First-principles data

Si2Cl6* → SiCl2SiCl3* + Cl* on F-precovered, Si-terminated TaSi2(10-12) (15.7 F/nm²), in-plane cell area 1.53 nm² by r2SCAN+rVV10//rev-vdW-DF2 (remark: the same calculation in rev-vdW-DF2 missed its lab check on clean surfaces' barriers; the layer has a lower arrangement that the search missed; the barrier may be far too high, as the path may not begin at the reactant's lowest pose; the surface itself rearranges; counts from the reactant's rearranged layer; the top may be too high, as its layer is in a higher form than the reactant's; the search may have missed a lower arrangement of the layer; may include a further rebuilding of the surface; no saddle was found on the path) => energy of the proposed path's top relative to the gas-phase reactant 2.08 eV, energy of the proposed path's top less that on the clean surface, both relative to the gas 2.20 eV
the reaction N2H4* → 2 NH2* on Mo(321) precovered with 1.2 C6H6 per nm², 1.67 nm² cell by rev-vdW-DF2 (remark: this method missed its lab check on clean surfaces' barriers; any barrier to entering the layer is left out; no saddle was found on the path) => energy of the proposed path's top relative to the gas-phase reactant -1.68 eV
reaction Ti(CH3)Cl3* → TiCl3* + CH3* on Al-terminated γ-TiAl(110) precovered with 8.8 Cl per nm², in-plane cell area 1.37 nm² by RPBE//rev-vdW-DF2 (remark: the layer has a lower arrangement that the search missed; the surface itself rearranges; counts from the reactant's rearranged layer; the top may be too high, as its layer is in a higher form than the reactant's; the search may have missed a lower arrangement of the layer; may include a further rebuilding of the surface; the layer is metastable; no saddle, and the path may rise further) => energy of the proposed path's top relative to the gas-phase reactant 3.76 eV
reaction IrCp(CO)2* → IrCp(CO)* + CO* on Ir(100) by r2SCAN+rVV10//rev-vdW-DF2 (remark: the same calculation in rev-vdW-DF2 missed its lab check; it probably has a faster way to split; no saddle, as the path falls straight to the products) => energy of the proposed path's top relative to the gas-phase reactant -5.22 eV
elementary step Ru(CO)5* → Ru(CO)4* + CO* over the Al termination of RuAl(100) in the presence of preadsorbed ruthenium (22.3 atoms/nm²), in-plane cell area 1.61 nm² by optB88-vdW//rev-vdW-DF2 (remark: the same calculation in rev-vdW-DF2 missed its lab check on clean surfaces' barriers; the program warned about an electronic state; the search may have missed a lower arrangement of the layer; no saddle was found on the path) => energy of the proposed path's top relative to the gas-phase reactant -5.65 eV, energy of the proposed path's top less that on the clean surface, both relative to the gas -3.62 eV
reaction Ru(PhEt)(chd)* → Ru(PhEt)* + chd* on Ru(10-15) precovered with 5.9 CO per nm², 1.69 nm² cell, PhEt: ethylbenzene, chd: 1,3-cyclohexadiene by RPBE//rev-vdW-DF2 (remark: the barrier may be far too high, as the path may not begin at the reactant's lowest pose; the barrier may be far too high, as the top wasn't joined to the reactant; no saddle, as the path falls straight to the products) => energy of the proposed path's top relative to the gas-phase reactant 0.96 eV